Relaxed structures from a DFT study of H on N's site at the threading edge (a-type) dislocation in AlN (P63mc)

They can include metastable forms and reference structures, such as a clean host or a free molecule. Learned potentials proposed many of the starting structures, and made any amorphous part.

The defect in the dipole's cell (Al340HN339), relaxed in r2SCAN:
680
Lattice="26.4386 0 -0.0002 1.6211 26.9622 -0.0001 0 0 9.9566" pbc="T T T"
Al 21.097 19.126 0.005
Al 18.113 19.397 0.003
Al 2.868 19.482 0.002
Al 19.892 22.103 0.087
N 9.001 9.06 1.818
N 22.245 16.184 1.836
N 23.624 18.949 1.828
N 22.147 0.148 1.899
N 18.881 0.211 1.9
N 25.442 0.233 1.897
N 2.336 0.4 1.896
N 15.553 0.406 1.897
N 5.66 0.578 1.897
N 12.241 0.591 1.898
N 8.952 0.667 1.899
N 20.543 2.828 1.894
N 23.774 2.821 1.894
N 0.606 2.911 1.895
N 17.295 2.923 1.897
N 3.922 3.079 1.896
N 13.988 3.108 1.897
N 7.282 3.294 1.899
N 10.633 3.315 1.9
N 18.992 5.532 1.893
N 22.171 5.478 1.89
N 25.357 5.504 1.891
N 2.141 5.62 1.896
N 15.784 5.665 1.898
N 5.433 5.835 1.903
N 12.495 5.89 1.905
N 8.986 6.25 1.929
N 20.66 8.193 1.883
N 23.725 8.17 1.882
N 26.781 8.248 1.882
N 17.621 8.31 1.884
N 3.347 8.431 1.878
N 14.642 8.505 1.88
N 6.231 8.718 1.855
N 11.778 8.784 1.853
N 22.208 10.874 1.874
N 25.197 10.908 1.873
N 19.23 10.977 1.877
N 1.707 11.087 1.875
N 16.3 11.188 1.88
N 4.611 11.341 1.869
N 13.397 11.413 1.871
N 7.502 11.607 1.853
N 10.497 11.631 1.854
N 20.747 13.619 1.866
N 23.702 13.556 1.861
N 26.623 13.737 1.871
N 17.851 13.88 1.88
N 3.085 13.996 1.876
N 14.93 14.081 1.877
N 6.006 14.215 1.863
N 9.002 14.304 1.861
N 11.997 14.26 1.871
N 25.123 16.357 1.857
N 19.403 16.568 1.881
N 1.56 16.653 1.877
N 16.467 16.758 1.881
N 4.497 16.863 1.881
N 7.489 16.949 1.863
N 13.511 16.914 1.879
N 10.507 16.993 1.878
N 21.066 19.217 1.877
N 26.387 19.295 1.872
N 18.095 19.417 1.882
N 2.895 19.495 1.889
N 5.93 19.615 1.899
N 15.098 19.563 1.886
N 8.972 19.67 1.895
N 12.049 19.655 1.891
N 24.02 21.762 1.902
N 20.014 21.996 1.87
N 27.358 22.023 1.892
N 4.148 22.202 1.875
N 16.871 22.154 1.893
N 7.363 22.3 1.883
N 10.555 22.339 1.871
N 13.708 22.282 1.889
N 22.11 24.421 1.909
N 25.465 24.498 1.903
N 2.375 24.7 1.894
N 18.725 24.683 1.9
N 5.683 24.86 1.895
N 15.431 24.854 1.896
N 8.941 24.96 1.895
N 12.183 24.965 1.892
Al 22.648 20.457 2.439
Al 18.905 2.022 2.474
Al 22.155 1.96 2.474
Al 25.424 2.034 2.474
Al 2.296 2.192 2.475
Al 15.605 2.202 2.475
Al 5.632 2.379 2.475
Al 12.279 2.396 2.475
Al 8.959 2.481 2.475
Al 20.57 4.627 2.476
Al 23.768 4.619 2.476
Al 0.553 4.705 2.477
Al 17.361 4.723 2.477
Al 3.824 4.866 2.48
Al 14.098 4.899 2.479
Al 7.171 5.079 2.503
Al 10.734 5.111 2.495
Al 19.104 7.329 2.48
Al 22.186 7.273 2.479
Al 25.278 7.299 2.479
Al 1.912 7.41 2.482
Al 16.056 7.459 2.482
Al 4.917 7.601 2.483
Al 13.077 7.654 2.483
Al 7.76 7.909 2.485
Al 10.272 7.954 2.492
Al 20.691 9.983 2.478
Al 23.712 9.958 2.477
Al 26.723 10.04 2.478
Al 17.703 10.107 2.48
Al 3.242 10.228 2.476
Al 14.769 10.307 2.477
Al 6.145 10.497 2.47
Al 11.873 10.554 2.473
Al 9.006 10.758 2.469
Al 22.21 12.65 2.474
Al 25.206 12.685 2.475
Al 19.233 12.764 2.478
Al 1.706 12.879 2.476
Al 16.327 12.992 2.477
Al 4.612 13.129 2.472
Al 13.411 13.2 2.476
Al 7.524 13.357 2.47
Al 10.489 13.379 2.474
Al 23.723 15.311 2.47
Al 20.732 15.386 2.474
Al 26.639 15.519 2.473
Al 17.872 15.686 2.477
Al 3.089 15.79 2.478
Al 14.944 15.874 2.478
Al 6.014 15.983 2.472
Al 11.992 16.034 2.479
Al 9.01 16.067 2.471
Al 22.254 17.899 2.451
Al 25.091 18.122 2.463
Al 1.483 18.447 2.479
Al 19.517 18.391 2.473
Al 4.446 18.648 2.489
Al 16.555 18.552 2.479
Al 7.467 18.715 2.468
Al 13.55 18.699 2.48
Al 10.506 18.774 2.487
Al 25.819 21.025 2.457
Al 18.433 21.191 2.456
Al 2.601 21.267 2.468
Al 15.252 21.348 2.472
Al 5.78 21.416 2.458
Al 12.11 21.445 2.474
Al 8.974 21.476 2.456
Al 23.819 23.574 2.467
Al 20.351 23.704 2.461
Al 27.198 23.804 2.468
Al 17.031 23.941 2.467
Al 4.067 23.983 2.469
Al 7.333 24.082 2.485
Al 10.562 24.126 2.47
Al 13.778 24.074 2.471
Al 22.126 26.26 2.471
Al 25.431 26.311 2.471
Al 2.326 26.489 2.473
Al 18.795 26.469 2.472
Al 5.653 26.653 2.474
Al 15.481 26.651 2.472
Al 8.941 26.76 2.474
Al 12.202 26.764 2.472
N 7.727 7.828 4.34
N 10.301 7.855 4.341
N 9.009 10.729 4.326
N 7.535 13.338 4.347
N 23.732 15.286 4.343
N 22.242 17.849 4.311
N 25.09 18.1 4.333
N 5.716 21.46 4.338
N 9.03 21.52 4.329
N 18.902 2.042 4.386
N 22.155 1.98 4.386
N 25.425 2.061 4.384
N 2.299 2.222 4.385
N 15.603 2.228 4.386
N 5.638 2.408 4.39
N 12.277 2.423 4.39
N 8.96 2.504 4.39
N 20.571 4.639 4.38
N 23.767 4.634 4.38
N 0.55 4.723 4.381
N 17.365 4.737 4.382
N 3.821 4.889 4.385
N 14.103 4.918 4.386
N 7.196 5.117 4.392
N 10.725 5.138 4.393
N 19.109 7.325 4.372
N 22.186 7.273 4.372
N 25.274 7.3 4.371
N 1.9 7.405 4.369
N 16.072 7.447 4.37
N 4.888 7.579 4.362
N 13.111 7.626 4.363
N 20.688 9.973 4.366
N 23.714 9.95 4.365
N 26.73 10.027 4.365
N 17.696 10.089 4.368
N 3.25 10.209 4.364
N 14.765 10.285 4.367
N 6.151 10.47 4.352
N 11.87 10.525 4.353
N 22.207 12.636 4.359
N 19.217 12.741 4.363
N 25.219 12.668 4.358
N 1.725 12.86 4.363
N 16.313 12.969 4.368
N 4.629 13.11 4.36
N 13.397 13.179 4.363
N 10.483 13.362 4.35
N 20.712 15.355 4.351
N 26.655 15.5 4.357
N 17.859 15.663 4.369
N 3.108 15.775 4.368
N 14.932 15.856 4.37
N 6.027 15.974 4.354
N 11.978 16.026 4.365
N 9.009 16.06 4.352
N 1.489 18.429 4.368
N 19.506 18.359 4.367
N 16.554 18.539 4.375
N 4.482 18.655 4.385
N 13.54 18.692 4.375
N 10.468 18.785 4.383
N 22.614 20.528 4.378
N 25.794 21.033 4.391
N 18.414 21.188 4.375
N 2.579 21.274 4.386
N 15.259 21.35 4.381
N 12.124 21.45 4.379
N 23.814 23.598 4.397
N 20.354 23.759 4.382
N 27.192 23.83 4.387
N 4.055 24.021 4.382
N 17.034 23.961 4.388
N 7.335 24.08 4.392
N 13.783 24.09 4.383
N 10.574 24.157 4.379
N 22.123 26.282 4.393
N 25.432 26.338 4.389
N 2.325 26.525 4.385
N 18.794 26.5 4.386
N 5.658 26.68 4.386
N 15.48 26.676 4.387
N 8.943 26.781 4.386
N 12.205 26.79 4.385
Al 5.423 5.844 4.94
Al 12.512 5.896 4.937
Al 8.993 6.305 4.86
Al 9.004 9.001 4.939
Al 7.493 16.976 4.912
Al 23.58 18.918 4.944
Al 18.879 0.238 4.963
Al 22.15 0.173 4.962
Al 25.446 0.265 4.962
Al 2.34 0.428 4.962
Al 15.55 0.435 4.964
Al 5.663 0.601 4.961
Al 12.239 0.615 4.961
Al 8.951 0.685 4.959
Al 20.544 2.847 4.962
Al 23.776 2.842 4.962
Al 0.608 2.936 4.961
Al 17.294 2.946 4.961
Al 3.923 3.106 4.959
Al 13.988 3.132 4.959
Al 7.284 3.322 4.953
Al 10.633 3.337 4.953
Al 18.997 5.541 4.961
Al 22.172 5.488 4.962
Al 25.355 5.516 4.96
Al 2.133 5.633 4.957
Al 15.795 5.673 4.956
Al 20.661 8.19 4.965
Al 23.724 8.169 4.964
Al 26.78 8.244 4.964
Al 17.625 8.301 4.965
Al 3.342 8.418 4.964
Al 14.649 8.487 4.964
Al 6.235 8.686 4.954
Al 11.774 8.744 4.954
Al 22.206 10.864 4.967
Al 25.204 10.897 4.966
Al 19.222 10.962 4.967
Al 1.719 11.071 4.964
Al 16.291 11.167 4.965
Al 4.625 11.319 4.961
Al 13.386 11.389 4.963
Al 7.516 11.578 4.957
Al 10.488 11.603 4.959
Al 23.708 13.54 4.966
Al 20.735 13.599 4.967
Al 26.637 13.72 4.964
Al 17.838 13.856 4.964
Al 3.104 13.976 4.963
Al 14.917 14.058 4.967
Al 6.024 14.195 4.962
Al 11.984 14.242 4.964
Al 9.001 14.288 4.961
Al 22.241 16.162 4.959
Al 25.126 16.34 4.961
Al 19.397 16.536 4.963
Al 1.571 16.631 4.968
Al 16.461 16.737 4.97
Al 4.512 16.854 4.972
Al 13.502 16.899 4.971
Al 10.498 16.991 4.969
Al 21.098 19.126 4.983
Al 26.357 19.27 4.968
Al 18.112 19.397 4.98
Al 2.886 19.49 4.975
Al 15.1 19.553 4.973
Al 5.928 19.704 5.012
Al 12.041 19.658 4.972
Al 8.945 19.751 4.997
Al 24.006 21.768 4.959
Al 27.343 22.038 4.966
Al 4.128 22.233 4.962
Al 7.365 22.236 4.964
Al 16.866 22.168 4.974
Al 13.714 22.292 4.968
Al 10.568 22.364 4.96
Al 22.116 24.452 4.966
Al 25.468 24.528 4.963
Al 2.372 24.734 4.964
Al 18.714 24.72 4.972
Al 5.689 24.874 4.962
Al 15.429 24.876 4.966
Al 8.938 24.969 4.96
Al 12.185 24.987 4.963
Al 19.893 22.103 5.066
H 7.421 20.269 5.297
N 6.231 8.719 6.833
N 11.778 8.784 6.832
N 9 9.062 6.796
N 4.612 11.343 6.848
N 13.396 11.413 6.849
N 7.501 11.61 6.832
N 10.495 11.634 6.833
N 20.747 13.619 6.845
N 23.702 13.556 6.84
N 26.622 13.737 6.849
N 6.008 14.224 6.844
N 8.998 14.313 6.842
N 11.997 14.259 6.848
N 22.245 16.184 6.814
N 25.122 16.357 6.835
N 7.488 16.997 6.818
N 23.621 18.949 6.805
N 26.381 19.295 6.848
N 20.015 21.996 6.849
N 22.147 0.148 6.878
N 18.881 0.211 6.879
N 25.442 0.233 6.876
N 2.335 0.4 6.874
N 15.553 0.406 6.876
N 5.66 0.579 6.875
N 12.241 0.591 6.877
N 8.953 0.668 6.877
N 20.543 2.828 6.873
N 23.774 2.821 6.873
N 0.606 2.911 6.873
N 17.295 2.923 6.875
N 3.922 3.079 6.875
N 13.988 3.108 6.876
N 7.282 3.294 6.877
N 10.634 3.315 6.878
N 18.992 5.532 6.871
N 22.171 5.478 6.869
N 25.357 5.504 6.87
N 2.141 5.62 6.874
N 15.783 5.665 6.876
N 5.433 5.835 6.881
N 12.495 5.89 6.884
N 8.986 6.25 6.908
N 20.66 8.193 6.861
N 23.725 8.17 6.86
N 26.781 8.248 6.86
N 17.621 8.31 6.862
N 3.347 8.432 6.857
N 14.642 8.505 6.858
N 22.208 10.874 6.852
N 25.197 10.907 6.851
N 19.23 10.977 6.855
N 1.707 11.087 6.854
N 16.3 11.188 6.858
N 17.851 13.88 6.858
N 3.085 13.994 6.852
N 14.93 14.08 6.856
N 19.403 16.568 6.859
N 1.558 16.651 6.857
N 16.468 16.758 6.859
N 4.489 16.86 6.856
N 13.513 16.913 6.859
N 10.513 16.991 6.855
N 21.065 19.218 6.855
N 18.096 19.418 6.859
N 2.882 19.493 6.86
N 5.882 19.607 6.903
N 15.102 19.563 6.862
N 9.009 19.664 6.893
N 12.059 19.654 6.862
N 24.019 21.762 6.88
N 27.357 22.023 6.872
N 4.157 22.198 6.87
N 16.871 22.154 6.871
N 7.363 22.294 6.878
N 10.544 22.334 6.867
N 13.708 22.282 6.869
N 22.11 24.421 6.887
N 25.465 24.498 6.881
N 2.376 24.699 6.874
N 18.725 24.683 6.878
N 5.681 24.862 6.871
N 15.431 24.854 6.874
N 8.943 24.962 6.87
N 12.182 24.964 6.872
Al 6.146 10.498 7.449
Al 9.005 10.76 7.447
Al 23.722 15.31 7.448
Al 6.021 16.002 7.441
Al 9.001 16.087 7.44
Al 22.252 17.899 7.429
Al 25.087 18.121 7.441
Al 22.647 20.457 7.417
Al 25.818 21.024 7.435
Al 18.433 21.191 7.434
Al 2.6 21.263 7.446
Al 23.819 23.574 7.445
Al 20.351 23.704 7.439
Al 27.198 23.804 7.448
Al 17.031 23.942 7.446
Al 4.07 23.984 7.448
Al 7.333 24.086 7.443
Al 10.559 24.127 7.448
Al 22.126 26.261 7.449
Al 25.431 26.311 7.45
Al 5.652 26.654 7.449
Al 8.941 26.76 7.449
Al 18.905 2.022 7.452
Al 22.155 1.96 7.452
Al 25.424 2.034 7.453
Al 2.295 2.192 7.453
Al 15.605 2.202 7.454
Al 5.632 2.379 7.454
Al 12.279 2.396 7.453
Al 8.959 2.482 7.453
Al 20.57 4.627 7.455
Al 23.768 4.619 7.454
Al 0.553 4.705 7.455
Al 17.361 4.723 7.455
Al 3.824 4.866 7.458
Al 14.097 4.899 7.458
Al 7.172 5.079 7.481
Al 10.734 5.111 7.473
Al 19.104 7.329 7.458
Al 22.186 7.273 7.457
Al 25.278 7.299 7.457
Al 1.912 7.411 7.46
Al 16.056 7.459 7.46
Al 4.917 7.602 7.461
Al 13.077 7.655 7.461
Al 7.76 7.91 7.463
Al 10.271 7.955 7.47
Al 20.691 9.983 7.457
Al 23.712 9.958 7.456
Al 26.723 10.039 7.457
Al 17.703 10.107 7.458
Al 3.243 10.229 7.455
Al 14.768 10.307 7.455
Al 11.872 10.556 7.451
Al 22.209 12.65 7.453
Al 25.206 12.684 7.453
Al 19.233 12.763 7.456
Al 1.706 12.878 7.453
Al 16.327 12.992 7.455
Al 4.613 13.133 7.45
Al 13.41 13.199 7.454
Al 7.524 13.361 7.451
Al 10.487 13.384 7.452
Al 20.731 15.386 7.452
Al 26.637 15.518 7.452
Al 17.872 15.686 7.455
Al 3.086 15.786 7.456
Al 14.945 15.873 7.457
Al 11.993 16.03 7.457
Al 1.474 18.446 7.456
Al 19.517 18.391 7.451
Al 4.417 18.637 7.474
Al 16.557 18.552 7.457
Al 13.556 18.699 7.457
Al 7.46 18.77 7.46
Al 10.529 18.766 7.467
Al 15.253 21.348 7.45
Al 5.788 21.403 7.464
Al 12.111 21.441 7.451
Al 8.963 21.461 7.461
Al 13.778 24.073 7.45
Al 2.326 26.489 7.451
Al 18.795 26.469 7.45
Al 15.48 26.65 7.451
Al 12.201 26.764 7.451
N 22.186 7.273 9.35
N 25.274 7.299 9.349
N 1.9 7.405 9.347
N 16.072 7.447 9.348
N 4.888 7.579 9.34
N 13.111 7.626 9.341
N 7.727 7.829 9.318
N 10.301 7.855 9.32
N 23.714 9.95 9.343
N 20.688 9.973 9.345
N 26.729 10.027 9.343
N 17.696 10.089 9.346
N 3.25 10.209 9.342
N 14.765 10.284 9.345
N 6.151 10.471 9.331
N 11.87 10.525 9.331
N 9.009 10.73 9.304
N 22.206 12.635 9.337
N 19.217 12.74 9.341
N 25.218 12.667 9.337
N 1.723 12.858 9.342
N 16.313 12.968 9.347
N 4.629 13.11 9.338
N 13.399 13.177 9.341
N 7.535 13.339 9.326
N 10.483 13.362 9.327
N 23.73 15.285 9.321
N 20.712 15.354 9.329
N 26.651 15.499 9.336
N 17.86 15.662 9.347
N 3.101 15.767 9.346
N 14.935 15.854 9.348
N 6.029 15.981 9.329
N 11.985 16.017 9.343
N 9.004 16.069 9.327
N 22.238 17.849 9.289
N 25.083 18.099 9.311
N 1.472 18.427 9.347
N 19.506 18.359 9.345
N 18.902 2.042 9.364
N 22.155 1.979 9.364
N 25.426 2.059 9.362
N 2.297 2.223 9.363
N 15.603 2.227 9.364
N 5.638 2.409 9.368
N 12.276 2.421 9.368
N 8.961 2.505 9.368
N 20.571 4.639 9.359
N 23.767 4.633 9.358
N 0.55 4.723 9.359
N 17.364 4.736 9.361
N 3.821 4.889 9.363
N 14.103 4.918 9.365
N 7.197 5.118 9.37
N 10.726 5.138 9.372
N 19.109 7.325 9.35
N 16.558 18.539 9.353
N 4.429 18.633 9.367
N 7.462 18.748 9.355
N 13.553 18.69 9.353
N 10.518 18.766 9.362
N 22.613 20.528 9.356
N 25.795 21.033 9.369
N 18.413 21.188 9.353
N 2.588 21.268 9.362
N 15.257 21.35 9.36
N 5.785 21.409 9.37
N 12.115 21.444 9.355
N 8.962 21.466 9.365
N 23.814 23.598 9.375
N 20.354 23.759 9.36
N 27.195 23.828 9.365
N 4.069 24.007 9.359
N 17.033 23.961 9.367
N 7.334 24.11 9.357
N 10.561 24.143 9.356
N 13.78 24.088 9.362
N 22.124 26.281 9.371
N 25.433 26.337 9.367
N 2.329 26.52 9.363
N 18.794 26.5 9.364
N 5.656 26.685 9.364
N 15.478 26.675 9.365
N 8.945 26.786 9.363
N 12.202 26.786 9.364
Al 8.993 6.305 9.838
Al 18.879 0.238 9.941
Al 22.15 0.173 9.94
Al 25.447 0.262 9.94
Al 2.339 0.431 9.941
Al 15.549 0.434 9.942
Al 5.662 0.604 9.939
Al 12.238 0.613 9.939
Al 8.952 0.688 9.938
Al 20.544 2.846 9.941
Al 23.777 2.841 9.94
Al 0.607 2.937 9.939
Al 17.294 2.946 9.939
Al 3.923 3.107 9.937
Al 13.988 3.132 9.937
Al 7.284 3.323 9.931
Al 10.633 3.338 9.931
Al 18.997 5.541 9.939
Al 22.172 5.488 9.94
Al 25.355 5.516 9.939
Al 2.133 5.633 9.935
Al 15.795 5.673 9.934
Al 5.423 5.844 9.918
Al 12.512 5.896 9.916
Al 20.661 8.19 9.943
Al 23.724 8.169 9.943
Al 26.78 8.244 9.943
Al 17.625 8.301 9.943
Al 3.342 8.418 9.942
Al 14.649 8.486 9.942
Al 6.235 8.687 9.932
Al 11.774 8.744 9.932
Al 9.004 9.002 9.917
Al 22.206 10.864 9.945
Al 25.204 10.897 9.945
Al 19.222 10.962 9.945
Al 1.718 11.07 9.943
Al 16.292 11.166 9.943
Al 4.625 11.319 9.938
Al 13.386 11.387 9.941
Al 7.516 11.579 9.935
Al 10.488 11.603 9.937
Al 23.708 13.54 9.944
Al 20.735 13.599 9.946
Al 26.636 13.719 9.943
Al 17.838 13.856 9.943
Al 3.101 13.972 9.943
Al 14.918 14.057 9.945
Al 6.022 14.199 9.934
Al 11.987 14.238 9.944
Al 9.003 14.293 9.933
Al 22.24 16.162 9.937
Al 25.123 16.34 9.939
Al 19.398 16.536 9.942
Al 1.566 16.63 9.944
Al 16.462 16.737 9.949
Al 4.501 16.842 9.95
Al 13.506 16.898 9.948
Al 7.492 16.959 9.933
Al 10.507 16.98 9.946
Al 23.576 18.918 9.923
Al 26.349 19.269 9.948
Al 8.982 19.671 9.947
Al 24.007 21.768 9.937
Al 27.348 22.036 9.943
Al 4.149 22.214 9.939
Al 7.362 22.317 9.944
Al 10.549 22.346 9.936
Al 13.708 22.29 9.945
Al 22.117 24.452 9.945
Al 25.469 24.526 9.941
Al 2.378 24.726 9.941
Al 5.685 24.887 9.943
Al 15.428 24.875 9.944
Al 8.942 24.981 9.941
Al 12.179 24.98 9.94
Al 5.91 19.614 9.951
Al 15.106 19.552 9.952
Al 12.058 19.652 9.954
Al 16.864 22.168 9.952
Al 18.713 24.72 9.95
